First-principles data

At the ωB97M-V//ωB97X-D3(BJ) level, gaseous SnH(iPr) (name: hydrido(isopropyl)tin) (remark: not checked against measurements) shows an adiabatic ionization potential of 7.59 eV.
At the CCSD(T)//ωB97X-D3(BJ) level, gaseous RhMe2 (name: dimethylrhodium) (remark: not checked against measurements; a ground state's spin is unsure) shows an adiabatic ionization potential of 7.98 eV.
According to CCSD(T)//ωB97X-D3(BJ), gaseous ZnFCl (name: chlorofluorozinc) (remark: not checked against measurements) has an adiabatic ionization potential of 12.00 eV, a vertical electron affinity of 0.29 eV, an electron affinity (adiabatic) of 0.94 eV and a vertical electron detachment energy of the anion of 2.24 eV.
According to CCSD(T)//ωB97X-D3(BJ), gaseous GeFI (name: fluoroiodogermylene) (remark: not checked against measurements) has an adiabatic ionization potential of 9.37 eV and an electron affinity (adiabatic) of 1.41 eV.
According to ωB97M-V//ωB97X-D3(BJ), gaseous (CH3)2NCHCH2N(CH3)2 (remark: not checked against measurements) has an adiabatic ionization potential of 5.12 eV.
According to r2SCAN-D4//ωB97X-D3(BJ), gaseous Co(MeCp)(CO) (name: carbonyl(methylcyclopentadienyl)cobalt) (remark: a ground state's spin is unsure) has an adiabatic ionization potential of 7.37 eV.
At the r2SCAN-D4//ωB97X-D3(BJ) level, gaseous GeF3Cl (name: chlorotrifluorogermane) (remark: not checked against measurements) shows an adiabatic ionization potential of 12.57 eV, a vertical electron affinity of 0.29 eV, an electron affinity (adiabatic) of 1.81 eV and a vertical electron detachment energy of the anion of 3.69 eV.
At the r2SCAN-D4//ωB97X-D3(BJ) level, gaseous SiF3Br (name: bromotrifluorosilane) shows an adiabatic ionization potential of 11.50 eV.
At the PBE0-D3(BJ)//ωB97X-D3(BJ) level, gaseous EtPO3H2 (name: ethylphosphonic acid) (remark: not checked against measurements) shows an adiabatic ionization potential of 9.89 eV.
According to CCSD(T)//ωB97X-D3(BJ), gaseous TiI4 (name: titanium tetraiodide) (remark: not checked against measurements) has an adiabatic ionization potential of 9.17 eV.
According to r2SCAN-D4//ωB97X-D3(BJ), gaseous CoI(CO)2 (name: dicarbonyliodocobalt) (remark: not checked against measurements; a ground state's spin is unsure) has an adiabatic ionization potential of 8.70 eV.
At the ωB97M-V//ωB97X-D3(BJ) level, gaseous La(iPrCp) (name: (isopropylcyclopentadienyl)lanthanum) (remark: not checked against measurements; a ground state's spin is unsure; spin-contaminated) shows an adiabatic ionisation potential (AIP) for forming the rearranged cation of 4.56 eV, a vertical electron affinity of 0.52 eV and an electron affinity (adiabatic) of 0.55 eV.
At the B2GP-PLYP-D3(BJ)//ωB97X-D3(BJ) level, gaseous NH2Cl (name: chloroamine) (remark: not checked against measurements) shows an adiabatic ionization potential of 9.52 eV, an adiabatic electron affinity (anion is a weakly bound complex of fragments) of 1.51 eV and a vertical photodetachment energy of the anion (loosely associated fragments) of 4.01 eV.
According to ωB97M-V//ωB97X-D3(BJ), gaseous CuCl(OH2) (name: aquachlorocopper) (remark: not checked against measurements; the double hybrid and the other functionals disagree) has an adiabatic ionization potential of 9.03 eV.
According to r2SCAN-D4//ωB97X-D3(BJ), gaseous TiF4 (name: titanium tetrafluoride) (remark: not checked against measurements) has an adiabatic ionization potential of 14.32 eV, a vertical electron affinity of 0.40 eV, an electron affinity (adiabatic) of 1.15 eV and a vertical electron detachment energy of the anion of 2.02 eV.
At the PBE0-D3(BJ)//ωB97X-D3(BJ) level, gaseous C2H (name: ethynyl radical) shows an adiabatic ionization potential of 11.42 eV.
According to CCSD(T)//ωB97X-D3(BJ), gaseous CH2Ph (name: benzyl radical) has an adiabatic ionization potential of 7.20 eV and an electron affinity (adiabatic) of 0.91 eV.
At the B2GP-PLYP-D3(BJ)//ωB97X-D3(BJ) level, gaseous Co2(CO)8 (name: dicobalt octacarbonyl) (remark: not checked against measurements; the double hybrid and the other functionals disagree) shows an adiabatic ionisation potential (AIP) for forming the rearranged cation of 10.32 eV and an AEA (anion rearranges) of 0.06 eV.
At the CCSD(T)//ωB97X-D3(BJ) level, gaseous CuF(OH) (name: fluoro(hydroxo)copper) (remark: not checked against measurements; a ground state's spin is unsure) shows an adiabatic ionization potential of 11.22 eV.
At the PBE0-D3(BJ)//ωB97X-D3(BJ) level, gaseous InCl2(OSiH3) (name: dichloro(siloxo)indium) (remark: not checked against measurements; the ion is at best metastable) shows an adiabatic ionization potential of 9.75 eV.
According to B2GP-PLYP-D3(BJ)//ωB97X-D3(BJ), gaseous MoI3 (name: molybdenum triiodide) (remark: not checked against measurements) has an adiabatic ionization potential of 7.92 eV and an electron affinity (adiabatic) of 2.81 eV.
At the ωB97M-V//ωB97X-D3(BJ) level, gaseous AlMe(dmp) (name: (3-dimethylaminopropyl)(methyl)aluminium) (remark: not checked against measurements) shows an adiabatic ionization potential of 4.51 eV.
According to B2GP-PLYP-D3(BJ)//ωB97X-D3(BJ), gaseous Rh(Me-amd)(CO) (name: carbonyl(N,N'-dimethylacetamidinato)rhodium) (remark: not checked against measurements) has an adiabatic ionization potential of 6.96 eV, a vertical electron affinity of 0.76 eV and an electron affinity (adiabatic) of 1.28 eV.
At the ωB97M-V//ωB97X-D3(BJ) level, gaseous SnMe2(Me-amd) (name: (N,N'-dimethylacetamidinato)dimethyltin) (remark: not checked against measurements) shows an adiabatic ionization potential of 4.77 eV.